| Crystal | Functional | Remark | ΔE_r (each adsorbed species calculated separately) [eV] |
|---|---|---|---|
| surface reaction NiHCl(ads) + H(ads) → NiCl(ads) + H2(ads) on Al/Ni-terminated NiAl(110) | optB88-vdW//rev-vdW-DF2 | this method puts whole depositions too far uphill | 0.57 |